bond-breaking step HCOOH* → CHOH* + O* on oxygen-precovered ruthenium (0001), 5.9 O nm⁻², 1.02 nm² cell by rev-vdW-DF2 (remark: this method missed its lab check on clean surfaces' barriers; the barrier may be too high, as the path starts above the reactants' lowest state) → forward activation barrier from the adsorbed reactant 1.17 eV, transition-state energy relative to the separately adsorbed products 0.92 eV, transition-state energy relative to that on the clean surface, both referenced to the gas phase 0.43 eV
reaction SiH2Cl2* → SiHCl2* + H* on Si-terminated IrSi(011) (axes b < a < c) precovered with 4.4 PF3 per nm², 1.57 nm² cell by RPBE//rev-vdW-DF2 (remark: the reactant is unbound in this method, so this means little) → forward activation barrier from the adsorbed reactant 1.57 eV
cyclo[C(CH3)(O)CHCCHCH]* → cyclo[C(CH3)(O)CHCCCH]* + H* on Rh(100) by RPBE//rev-vdW-DF2 → forward activation barrier from the adsorbed reactant 0.63 eV
elementary step AlH2* → AlH* + H* on D0₂₃-type ZrAl3(110) with Al termination by rev-vdW-DF2 (remark: this method missed its lab check) → forward activation barrier from the adsorbed reactant 0.26 eV
elementary step CH2CH(CH)O* + * → CH2CHO* + CH* on Pt(111) by RPBE//rev-vdW-DF2 → forward activation barrier from the adsorbed reactant 0.56 eV
reaction TiCpCl3* → TiCl3* + (Cp)* on Al-terminated γ-TiAl(110) precovered with 7.3 CH3 per nm², 1.37 nm² cell by r²SCAN+rVV10//rev-vdW-DF2 (remark: the same calculation in rev-vdW-DF2 missed its lab check on clean surfaces' barriers; the surface itself rearranges; the energy of spin polarization is rev-vdW-DF2's; the layer rearranges into a lower form than its reference; the saddle has no imaginary mode on a rigid slab; the program warned about an electronic state; counts from the reactant's rearranged layer; a lower path may have been missed; DFT didn't follow the whole path; the slab's lower magnetic state isn't used) → forward activation barrier from the adsorbed reactant 1.80 eV
reaction NiCp(NO)* → Ni(NO)* + (Cp)* on Al/Ni-terminated NiAl(110) precovered with 6.4 CH3 per nm², 0.94 nm² cell by rev-vdW-DF2 (remark: this method missed its lab check on clean surfaces' barriers; a lower path may have been missed; only an estimate, as no saddle converged) → forward activation barrier from the adsorbed reactant 2.49 eV, apparent activation barrier, referenced to the gas-phase reactant 0.85 eV
reaction AlH(CH3)2* → AlH(CH3)* + CH3* on Al/Ir-terminated IrAl(110) precovered with 2.9 CH2CHCH2 per nm², 1.02 nm² cell by r²SCAN+rVV10//rev-vdW-DF2 (remark: the same calculation in rev-vdW-DF2 missed its lab check on clean surfaces' barriers; the barrier may be far too high, as the path may not begin at the reactant's lowest pose) → forward activation barrier from the adsorbed reactant 1.35 eV, apparent activation barrier, referenced to the gas-phase reactant -1.95 eV, transition-state energy relative to that on the clean surface, both referenced to the gas phase 0.99 eV
elementary step cyclo[C(CH3)(SiCl3)CHCHCHCH]* → (MeCp)* + SiCl3* on Si-terminated (021) ZrSi2 in the c < a < b axis convention by rev-vdW-DF2 (remark: this method missed its lab check; further bonds break past the saddle) → forward activation barrier from the adsorbed reactant 1.38 eV, apparent activation barrier, referenced to the gas-phase reactant 0.26 eV
Al(CH3)2Cl* → Al(CH3)2* + Cl* on Rh-precovered Al/Rh-terminated RhAl(110) (15.8 Rh/nm²), 1.01 nm² cell by rev-vdW-DF2 (remark: this method missed its lab check on clean surfaces' barriers; an adsorbed state may be short-lived; it may split as it lands) → forward activation barrier from the adsorbed reactant 0.21 eV
fragmentation of surface-bound Ni(CH2CHCH2)2 into Ni(CH2CHCH2) and CH2CHCH2 adsorbates on Si-terminated NiSi2(111) after preadsorption of 7.8 × 10¹⁴ Cl atoms/cm², 1.15 nm² cell by RPBE//rev-vdW-DF2 (remark: it may split as it lands; the surface itself rearranges; the layer rearranges into a higher form than its reference, and a lower one may exist) → forward activation barrier from the adsorbed reactant 2.14 eV
the reaction Ir(acac)(CO)2* → Ir(acac)(CO)* + CO* on Ir(211) precovered with 1.6 acac per nm², 1.82 nm² cell, acac: acetylacetonate by r²SCAN+rVV10//rev-vdW-DF2 (remark: the same calculation in rev-vdW-DF2 missed its lab check on clean surfaces' barriers; the layer rearranges into a higher form than its reference, and a lower one may exist; the layer has a lower arrangement that the search missed; the search may have missed a lower arrangement of the layer) → forward activation barrier from the adsorbed reactant 0.01 eV